Calculated properties

## gold dialuminide [Fm-3m, no. 225], Zn on the Au site
r2SCAN meta-GGA results
remark: not checked against measurements
solution energy of Zn relative to bulk Zn and bulk Au: 1.43 eV

## Zn substituting for Al near the a-Al2O3/a-InGaZnO4 interface, 0.4 Å into the amorphous Al2O3 from interface 2, at a site bonded to 4 O, Fermi level at the VBM of amorphous InGaZnO4, against hcp Zn and fcc Al
r2SCAN meta-GGA results
remark: one site in one model; not converged with the cell's size; not checked against measurements
ΔE_f, charge state 0: 5.94 eV

## the reaction 3 MoO2Br2(g) + 8 HCOOH(g) → Mo(s) + 2 MoOBr3(g) + 8 CO2(g) + 4 H2(g) + 4 H2O(g)
CCSD(T) with measured sublimation enthalpies results
enthalpy of reaction at 298 K: -1.86 eV

## reaction of TiF4 with PH3 to form Ti(PH2)F3 and HF in the gas phase
ωB97X-D3(BJ) results
ΔS‡ (298 K, 1 bar, singlet path, vs. separated reactants): -136.1 J/(mol K)
zero-point energy correction to the activation enthalpy from separated reactants (singlet pathway): -1.9 kJ mol⁻¹

## monoclinic hafnium(IV) oxide, Y on the Hf site complexed with Cu in an interstitial position, charge +1, spin 1/2, about C1 symmetry, nucleus: Hf with 7 O at 2.05 to 2.20 Å and 1 Cu at 2.55 Å, 2.55 Å from the atom with the most spin
DD-PBE0 on HSE06 geometries results
spin density integrated over the atom's Voronoi cell: -0.005 electrons

## monolayer of MoS2, then modified (added O: 5.7 per nm²), recoil ejection of SO3 from the surface, kick along the outward normal to the group SO3 as a whole with ligands that it shared with its neighbours, which has 1 S-Mo, 1 S-O and 1 O-Mo bonds to the surface and whose S lies 1.18 Å below the highest atom, 1.40 nm² cell at 0 K
r2SCAN molecular dynamics results
remark: not checked against measurements; may be off, as the trajectory didn't conserve energy well
outward E_kin of SO3 after escape (estimate for 3.903 eV recoil): 0.36 eV

## Si substituting for Sc at the coincidence interface of Al3Sc(111) with Si-terminated 3C-SiC(111), 1 solute per 1.16 nm², 4:13 surface unit cell match, twist angle 13.9°, SiC strain 4.1% and 4.1%
r2SCAN meta-GGA results
remark: not checked against measurements; an idealized interface, with no sites tried inside the SiC; the conductor would break within itself first; includes a transfer of charge that parted faces wouldn't have
ΔE_seg (substitutional site in bulk Al3Sc → SiC fracture surface, < 0 if bound): -1.59 eV

## an O vacancy near the interface of amorphous Al2O3 on bixbyite In2O3(001), 4.8 Å into the bixbyite In2O3 from interface 2, at a site bonded to 4 In
HSE06 hybrid DFT results
remark: one site in one model; this method missed its lab check
A_iso(115In) of the atom with the highest spin population, q = +1: 2286.0 MHz

## Langmuir–Hinshelwood reaction between Al(CH3CH(CH2)CH3)2* and RuF5* yielding Al(CH3CH(CH2)CH3)2F* and RuF4* on the Al/Ru-terminated RuAl(110) slab
harmonic transition-state theory on rev-vdW-DF2 results
remark: this method missed its lab check on barriers
300 °C reverse rate constant per site at unit coverages, log10(k/s⁻¹): -3.2

## 3C-SiC [F-43m], Al on Si's site, net spin 1 μB at charge 0 and 0 μB at charge -1
HSE06 hybrid DFT results
remark: from an extrapolated curve; such values missed their lab check
relaxation energy in charge state 0, from the equilibrium geometry of charge state -1: 0.21 eV
electron–phonon coupling strength (Huang–Rhys factor) in charge state 0, from the geometry of charge state -1: 3.3

## CaF2 [Fm-3m], interstitial H, charge +1, D2h symmetry, local vibrational mode: the 2nd highest of 3, a bend or wag of H across its bonds to F and F
r2SCAN meta-GGA results
fraction of the mode's kinetic energy localized on the defect's H atom: 0.99
angular deviation from ⟨110⟩ of the motion of the hydrogen atom in the defect: 2 deg

## titanium(III) nitride [Fm-3m, no. 225], randomly distributed substitutional Cu on Ti sites, defect-to-lattice-site ratio 2.9:100, corresponding to 6% of the titanium positions
DFT (PBEsol) results
ρ: 5.58 g cm⁻³
volume change relative to the perfect crystal with the same number of lattice sites (uncertainty at least 0.5 percentage points): 0.1 %

## the gas-phase reaction W(C6H6)2 → W(C6H6) + C6H6
a collision-limit estimate on ωB97M-V//PBE0-D3(BJ) results
remark: not checked against measurements; a ground state's spin is unsure
log10 of an upper bound on the high-pressure rate constant in s⁻¹ at 200 °C: -23.3

## silicon nitride wet-etch step in which water, aided by H2SO4, cleaves the Si-N bond of the model cluster Si(NH2)3-N(SiH3)2 in aqueous solution, 3 additional explicit water molecules, 1 M preassociated etchant, associative pathway
PBE0-D3(BJ)/SMD//B3LYP-D4 results
remark: this method missed its lab check
Gibbs free energy of the fourth transition state (Si-N bond cleavage) relative to the separated reactants at 25 °C: -41.1 kJ mol⁻¹

## amorphous phase of In-Ga-Zn-O with 2:1:2 cation stoichiometry, metal with a share of the trapped electrons at interstitial H (charge -1; with two electrons trapped on metals)
LAK ΔSCF on r2SCAN geometries results
remark: not checked against measurements; a learned potential made the glass; most sites may ionize in a larger cell; most sites include a lasting rearrangement of the glass; most sites are probably less stable than at charge +1
1-standard-deviation spread of the Zn 2p XPS chemical shift over the 13 sites at which that atom is zinc: 0.41 eV

## bcc columbium, diffusion of the Mg(Nb)-Va(Nb) complex, path: the lowest for long-range travel
DFT (PBEsol) results
remark: a rival form or path lies close; this method missed its lab check
pressure derivative of the migration barrier, dE_m/dP: -0.3 Å^3